compound; case; theory; remark; result
O vacancy near the interface of SiO2 on polar 4H-SiC surfaces; 3.8 Å from the C-face 4H-SiC (000-1) interface (interface 2) into the amorphous SiO2, bonded to 2 Si; HSE; one site in one model; "spin-only total magnetic moment of the supercell, charge state 0 0.00 Bohr magnetons; shortest Si-Si distance across the vacancy in charge state 0 2.79 Å"
Al substituting for Ga together with added H near the amorphous SiO2/amorphous InGaZnO4 interface (structural model 2); in the amorphous InGaZnO4, 6.4 Å away from interface 1; HSE; one site in one model; spin-only total magnetic moment of the supercell, charge state +1 0.00 Bohr magnetons